Simulation summary

hexagonal Ga2In2ZnO7 in No. 186 by r2SCAN -> ρ 6.53 g cm⁻³, formation energy with respect to competing phases 28 meV per atom, cohesive energy of the solid 4.57 eV atom⁻¹